Computed values

r²SCAN+D3(BJ)-ATM run on ordered HfS0.5SeTe0.5 (space group P3m1), substitutional P on the Te site (PTe), 1 of 4 replaced (remark: doubtful) finished: density of states within about 0.4 eV of the Fermi level = 0.126 states/eV per atom